DFT results

GaAl2P3 (C222), -3% biaxial strain in the (010) plane, other dimensions held
functional: PBEsol
hole mass (harmonic mean over directions): 0.306 m_e
energy relative to the unstrained cell: 24.11 meV/atom
mean in-plane stress, positive in tension: -6.621 GPa

SnGe2SiO8 (Cmm2)
functional: LDA
hole mass (harmonic mean over directions): 1.311 m_e
shear modulus (Hill average): 137.9 GPa
Young's modulus (Hill average): 350.2 GPa

monoclinic YScTa2O8 (P2)
functional: PBE
hole mass (harmonic mean over directions): 2.019 m_e

tetragonal HfGeO4 (hafnium germanate) (P-4m2)
functional: PBEsol
remark: doubtful
hole mass (harmonic mean over directions): 1.582 m_e